First-principles data

compound; space group; case; method; theoretical maximum gap around the Fermi energy [eV]; theoretical E_LUMO − E_HOMO [eV]; measured
ZnMoO4; P2/c; Pd substituting for Zn, 1 in 4; r2SCAN+D3(BJ)-ATM; 0.775; 0.775; undoped ZnMoO4 (wolframite, P2/c): band gap = 3.22 eV